- Bi2Hg3S2Cl8 in C2/m: r2SCAN+rVV10 bulk modulus 33 GPa